First-principles data

RPBE//rev-vdW-DF2 predicts that the reaction cyclo[C(CCH2)CHCH(O)CHCH]* + O* → cyclo[C(CCH)CHCH(O)CHCH]* + OH* on Ru(10-11) has an activation energy Ea (reference: reactants adsorbed separately) of 1.49 eV.
optB88-vdW//rev-vdW-DF2 gives the reaction CH3C(O)CC(CH2)O* + O* → CH3C(O)CC(CH)O* + OH* on Mo(110) (remark: the same calculation in rev-vdW-DF2 missed its lab check) an activation energy Ea (reference: reactants adsorbed separately) of 1.78 eV.